First-principles data

## orthorhombic CdZnSeTe (No. 25)
PBEsol+D3(BJ)+U results
compression modulus: 56 GPa

## hexagonal YNi2Ga (No. 194)
TPSS results
electronic DOS in a window of about ±0.2 eV centered on the Fermi energy: 0.568 states/eV per atom

## Mn3Ni (I4/mmm)
PET-OMat-S (machine-learned potential) results
lowest optical-branch frequency at the BZ center (negative for an imaginary mode): 158.1 cm-1

## trigonal NbW2MoS8 (No. 156)
optB86b-vdW results
average volume per atom: 18.3 Å3/atom